Simulation summary

1. orthorhombic ordered Mg0.75Hg0.25S (#65): DFT (r2SCAN) length of lattice vector a 7.487 Å, lattice parameter b 10.64 Å, length of lattice vector c 3.750 Å
2. tetragonal ZrPdAl5 (#123), Ni atom occupying an Al lattice site (Ni_Al) (11-fold site), 1 of 20 replaced: hybrid DFT (HSE06) near-Fermi-level density of states (DOS, window half-width ≈ 0.4 eV) 0.254 states/eV per atom
3. orthorhombic Hf2Co7NiGa6 (#42): DFT (r2SCAN) heat of formation -0.31 eV/atom
4. tetragonal Ca2Pt4AgGa3 (#115), neutral Ca self-interstitial (Ca_i), 40-atom supercell: DFT (r2SCAN) largest atomic shift in the host crystal 2.304 Å
5. RhPt2B (Pmmn), (100) surface, 5.6 Å film: HSE12s computed energy gap 0.00 eV
6. (11-20)-oriented hexagonal Hf4AuC2P surface (#187), 8.3 Å thick film: DFT (r2SCAN) near-Fermi-level density of states (DOS, window half-width ≈ 0.2 eV) 0.274 states/eV per atom
7. hexagonal SrCu3Ge2 (#194), neutral vacancy on the Cu sublattice (V_Cu) (7-fold site), 36-atom supercell: hybrid DFT (HSE06) near-Fermi-level density of states (DOS, window half-width ≈ 0.4 eV) 0.332 states/eV per atom
8. cubic TiRhCu4 (#216), neutral Ti antisite on the Rh site (Ti_Rh), 24-atom supercell: DFT (LDA) near-Fermi-level density of states (DOS, window half-width ≈ 0.4 eV) 0.810 states/eV per atom
9. (1 1 0)-oriented tetragonal CoNi4 surface (#87), 7.8 Å thick film: PBEsol+DMFT largest screened d-shell local moment in the paramagnetic phase 1.322 Bohr magnetons, max. instantaneous d moment 1.763 Bohr magnetons, quasi-particle mass in units of the bare band mass 3.052
10. Zr3TiTe8 (R-3m): rVV10 compression modulus 28 GPa
11. hexagonal LiCdBO3 (#174), neutral vacancy on the Cd sublattice (V_Cd), 36-atom supercell: hybrid DFT (HSE06) (remark: doubtful: a hybrid seldom loses a moment, so this one has probably kept a false state from its start) computed largest Eg near the Fermi energy 3.106 eV, computed electronic gap between occupied and empty levels 0.480 eV, total magnetization of the cell 0.000 Bohr magnetons, maximum local spin moment 0.517 Bohr magnetons
12. monoclinic Nb5In2 (#12): PET-OMAD-S (machine-learned potential) heat of formation 0.01 eV/atom